DFT results

r2SCAN+D3(BJ) predicts that Ga at the W position (next to 6 Se) in NbW₃S₂Se₆ [Imm2] (1 in 6) has an a of 3.352 Å, a unit-cell edge length b of 25.36 Å, a unit-cell edge length c of 5.834 Å, a mean dopant–neighbour distance over the 6 closest atoms of 2.575 Å and a relative variation of the volume per atom of 2.455 %.

r2SCAN predicts that a neutral As vacancy (site 1 of 4) in GaAl6As7 [I-4m2] (28-atom cell) has a mean radial shift ⟨Δr⟩ of the defect's first neighbours (negative if inward) of -0.161 Å and a maximum host-atom displacement of 0.863 Å.

PBEsol gives a neutral vacancy on the Ba sublattice in Ba₂LaCo₂TaO₈ [P4/mmm] (28-atom cell) a DOS within ~0.4 eV of EF of 0.499 states/eV per atom, a spin polarization ratio near the Fermi energy of -72.39 %, a net magnetic moment of the simulation cell (spin only) of 10.98 μ_B and a maximum site-projected spin moment of 2.196 μ_B.

LAK gives Sn2GeSi4C3 [Cm] a DOS within ~0.4 eV of EF of 0.139 states/eV per atom.

PBEsol gives chalcopyrite CuInSe2 [I-42d] a K0 of 63 GPa. Experiment gives CuInSe2 (I-42d) a bulk modulus of 62 GPa (chalcopyrite).

AM05 predicts that Co at the Pd position in PdAu₃ [P6₃/mmc] (1 in 6) (remark: doubtful: it includes the strain energy of another functional's geometry) has a ΔE_sub of 1.19 eV.

vdW-DF2 gives the (110) surface of Nb₄VMn₅ [P4/mmm] (8.5 Å film) (remark: doubtful) a DOS within ~0.2 eV of EF of 0.940 states/eV per atom, a spin polarization ratio near the Fermi energy of -21.75 % and a maximum site-projected spin moment of 1.693 μ_B.

SG4 gives a (11-20) film of YPd2Sb (about 11 Å thick (on the ordered crystal's own axes), with Au for the outermost Pd) a DOS within ~0.2 eV of EF of 0.571 states/eV per atom.